First-principles data

Q: What does CCSD(T) on pairs of molecules (with Hartree-Fock, MP2 and D4 for the rest) give for sulfur(II) fluoride in P2₁?
A: The crystal lattice energy calculated with CCSD(T) is 18.9 kJ/mol.